With r2SCAN, we obtain for TaW4Ir5 (P4/mmm) a formation enthalpy of -0.4 eV/atom.
With r2SCAN+rVV10, we obtain for tetragonal CsPb(BF4)Br2 (P-4m2, #115) a shortest B–F distance of 1.40 Å, a shortest Pb–F distance of 2.77 Å, a shortest Pb–Br distance of 2.95 Å and a shortest Cs–F distance of 3.37 Å.